At the MN12-SX level, ordered Rb0.5K0.5BaSb (P-6m2) shows a computed band gap of 0.90 eV.
According to r2SCAN, Mg2Lu2O5 (P63/mmc) has a formation energy of -3.31 eV per atom.